First-principles data

A (001)-oriented surface of MgZnAlO₅B [P2/m] was studied in r2SCAN meta-GGA, where its γ_surf equals 2.27 J/m2.